Simulation summary

According to PBEsol, VCr2 (space group Fd-3m) (remark: doubtful: two programs disagree under PBEsol) has a RI at 589 nm of 4.540, an extinction coefficient κ (λ = 589 nm) of 4.992 and a RI at 193 nm of 1.099.

According to HSE06, Cu3In (space group Pm-3m) (remark: doubtful: it includes the strain energy of another functional's geometry) has a ΔH_f of 0.0 eV/atom.

At the PBEsol level, WPtRhCo (space group Pma2) (2 + 2 superlattice) shows an atomic volume of 13 A^3/atom.

According to r²SCAN+rVV10, a sheet of BSe (two layers, turned 180°, Se over B) has a bilayer binding energy of 0.266 J m-2.

According to MACE-MPA-0 (machine-learned potential), CrAs2 (space group P6_3/mmc) (remark: doubtful: it relaxed to a cell whose proportions differ from the given one's by over 8%) has a ΔH_f of 0.0 eV/atom.

According to PBEsol, Zr4TeSe (space group C2/m) has a ΔH_f of -0.7 eV/atom.

According to PBEsol+SOC, a 2D form of PbAt2 (bilayer, one layer rotated by 180°, At directly above Pb) has an E_vac − E_VBM of 5.1 eV.

At the HSE06 level, FePtCo2Mn4Pd4 (space group P1) (m/n superlattice, m = 2, n = 2) (remark: not the ground state) shows an electronic density of states near the Fermi level (within about 0.4 eV) of 0.303 states/eV per atom, a near-E_F spin polarization of -30.55 % and a largest single-site spin moment (m_max) of 4.216 μ_B.

According to vdW-DF3-opt1, La2AgAuIn6 (space group P4mm) (m/n superlattice, m = 1, n = 1) (remark: doubtful: differences from other cells or methods may come from unequal k-meshes, smearings or other settings) has an electronic density of states near the Fermi level (within about 0.4 eV) of 0.350 states/eV per atom.

According to optB88-vdW, Zn2HfSnO6 (space group R3) (2 + 2 superlattice) has an effective mass of electrons of 0.30 m_0.

According to r²SCAN, Ba2La2Cu2Se3S3 (space group Pm) (m/n superlattice, m = 1, n = 1) has a ΔH_f of -1.9 eV/atom.

According to rVV10, Hf3Zr3FeSe2 (space group P-62m) (m/n superlattice, m = 1, n = 1) has an electronic density of states near the Fermi level (within about 0.4 eV) of 0.791 states/eV per atom.

At the PET-MAD-S 1.6 (machine-learned potential) level, Zr2HfTiSi4 (space group Pm) (m/n superlattice, m = 1, n = 1) shows a Hill shear modulus of 90.94 GPa, a Hill-averaged Young's modulus of 222.5 GPa, a maximum zone-centre phonon frequency ω_max of the modelled cell of 411.7 cm-1, a Poisson's ratio ν_H in the Hill approximation of 0.223, a speed of sound (longitudinal, polycrystalline) of 6.300 km/s and a polycrystalline transverse sound velocity of 3.760 km/s.

At the HSE06 level, CoSi2 (space group I4/mcm) (remark: doubtful: it includes the strain energy of another functional's geometry) shows a ΔH_f of -0.2 eV/atom. Experiment gives CoSi2 (Fm-3m) a formation enthalpy of -24.6 kcal/mol (298 K).

According to r²SCAN, CoTeS (space group Pmn2_1) has an electronic density of states near the Fermi level (within about 0.4 eV) of 0.262 states/eV per atom, a near-E_F spin polarization of 96.55 % and a largest single-site spin moment (m_max) of 1.143 μ_B.

At the PBEsol level, LuTaN2 (space group P6_3/mmc) shows an atomic volume of 11 A^3/atom.

At the rev-vdW-DF2 level, Ta2SnMoS6Se2 (space group Pm) (m/n superlattice, m = 2, n = 2) shows an atomic volume of 21 A^3/atom.

According to r²SCAN, Co4Pd (space group Immm) has a net magnetic moment μ of 1.5 μB/atom.

At the PBEsol level, Hf2NiCu3AlGa (space group P3m1) (2 + 2 superlattice) shows a ΔH_f of -0.4 eV/atom.

At the MS2 level, Ir2GaSn (space group P-6m2) shows an electronic density of states near the Fermi level (within about 0.4 eV) of 0.462 states/eV per atom.

According to WC, MgMnSe2 (space group P4/mmm) (1 + 1 superlattice) (remark: not the ground state) has an atomic volume of 19 A^3/atom.

At the HSE06 level, ZrNb2Cd (space group P4_2/mmc) shows a calculated bandgap energy of 0.0 eV.

According to PBEsol, TlAgS (space group P4/nmm) has an atomic volume of 22 A^3/atom.

At the PBEsol level, EuFCl (space group P4/nmm) shows a net magnetic moment μ of 2.3 μB/atom.